Cd3Zn4S3Te4 [R3m, rhombohedral] by PET-OMat-S (machine-learned potential) (remark: without LO-TO splitting) → highest phonon wavenumber at q = 0 (without LO–TO splitting) 301 cm^-1
Rh4NiPt5 [P3m1, trigonal] by PET-OMat-S (machine-learned potential) (remark: without LO-TO splitting) → highest phonon wavenumber at q = 0 (without LO–TO splitting) 249 cm^-1
MgLi2SnS4 [P-42m, tetragonal] by PBEsol (remark: without LO-TO splitting) → highest phonon wavenumber at q = 0 (without LO–TO splitting) 397 cm^-1
RaAgSF [P4/nmm, tetragonal] by PET-MAD-S 1.6 (machine-learned potential) (remark: without LO-TO splitting) → highest phonon wavenumber at q = 0 (without LO–TO splitting) 272 cm^-1
Ni5Si [P-62m, hexagonal] by PET-OMat-S (machine-learned potential) (remark: without LO-TO splitting) → highest phonon wavenumber at q = 0 (without LO–TO splitting) 326 cm^-1
Cs2TaOI5 [I4mm, tetragonal] by PBEsol (remark: without LO-TO splitting) → highest phonon wavenumber at q = 0 (without LO–TO splitting) 928 cm^-1
Mg2CuAlS4 [I-42m, tetragonal] by PBEsol (remark: without LO-TO splitting) → highest phonon wavenumber at q = 0 (without LO–TO splitting) 420 cm^-1
Ti3WO8 [Immm, orthorhombic] by PET-OMat-S (machine-learned potential) (remark: without LO-TO splitting) → highest phonon wavenumber at q = 0 (without LO–TO splitting) 714 cm^-1